Calculated properties

Formula; Symmetry; Case; Method; Remark; Result
ZrGaSe(100) slab; P4/nmm, No. 129; film 7.3 angstroms in thickness; HISS; doubtful; density of states within about 0.2 eV of the Fermi level 0.350 states/eV per atom
SrCuZnGe2; P4/nmm, No. 129; -; r2SCAN+SOC; doubtful; density of states within about 0.2 eV of the Fermi level 0.291 states/eV per atom
Zr5C4N; Immm; (010) surface, 9.3 Å film; r2SCAN meta-GGA; -; density of states within about 0.2 eV of the Fermi level 0.213 states/eV per atom
Sc4TiO4Se4(001) slab; C2/m, No. 12; film 16.2 angstroms in thickness; HSE06 hybrid DFT; -; density of states within about 0.2 eV of the Fermi level 0.081 states/eV per atom
Co3AuSn2(10-10) slab; P-3m1, No. 164; film 14.9 angstroms in thickness; r2SCAN+rVV10; -; "density of states within about 0.2 eV of the Fermi level 0.534 states/eV per atom; spin polarisation near the Fermi level -36.64 %; largest spin moment on one atom 1.975 μB"
Sc2ZrO; P63/mmc, No. 194; -; vdW-DF3-opt1; -; density of states within about 0.2 eV of the Fermi level 0.829 states/eV per atom
Pd3InSn2(100) slab; Cmcm, No. 63; film 12.2 angstroms in thickness; r2SCAN meta-GGA; -; density of states within about 0.2 eV of the Fermi level 0.458 states/eV per atom
Zr2TiCu(110) slab; P4/mmm, No. 123; film 10.8 angstroms in thickness; MS-PBEl; doubtful; density of states within about 0.2 eV of the Fermi level 1.266 states/eV per atom
Mg3La3PdIn2(10-10) slab; P-62m, No. 189; film 13.2 angstroms in thickness; r2SCAN+SOC; -; density of states within about 0.2 eV of the Fermi level 1.059 states/eV per atom
Sn2Si7C; R3m, No. 160; -; SOGGA; -; density of states within about 0.2 eV of the Fermi level 0.118 states/eV per atom
ZrTi2Ru3(110) slab; P4/mmm, No. 123; film 6.6 angstroms in thickness; GAM; -; density of states within about 0.2 eV of the Fermi level 0.808 states/eV per atom
Y2GeAs; -; slab model of the (010) surface, thickness t ≈ 11 Å (ordered-cell indices), Sc substitution at the outermost Y sites; r2SCAN meta-GGA; -; density of states within about 0.2 eV of the Fermi level 0.435 states/eV per atom
NbFeNi2; I4/mmm; (100) surface, 3.6 Å film; r2SCAN meta-GGA; -; "density of states within about 0.2 eV of the Fermi level 0.888 states/eV per atom; spin polarisation near the Fermi level 2.66 %; largest spin moment on one atom 2.580 μB"
HfNb2CN2; I4mm, No. 107; -; DFT (PBEsol); -; "density of states within about 0.2 eV of the Fermi level 0.308 states/eV per atom; shear modulus (Hill average) 168.9 GPa; Young's modulus (Hill average) 426.0 GPa; elastic constant C11 549.4 GPa; elastic constant C12 279.2 GPa; elastic constant C13 123.2 GPa"
Pd4Au3Sn2(010) slab; C2/m, No. 12; film 4.1 angstroms in thickness; r2SCAN meta-GGA; doubtful; density of states within about 0.2 eV of the Fermi level 0.430 states/eV per atom
La3RhAu; -; slab model of the (110) surface, thickness t ≈ 12 Å (ordered-cell indices), Lu substitution at the outermost La sites; DFT (PBEsol); -; density of states within about 0.2 eV of the Fermi level 1.039 states/eV per atom